Calculated properties

Compound & Symmetry & Method & dh [pC/N] & Minimum principal piezoelectric strain coefficient for a field along the polar axis [pC/N] & Maximum shear-mode piezoelectric charge coefficient [pC/N] & k²_max (thickness-shear mode) [%] \\
\hline
Ti3Ba4O10 & Fmm2 & r2SCAN meta-GGA & 25.7 & -11.7 & 151.0 & 59.0 \\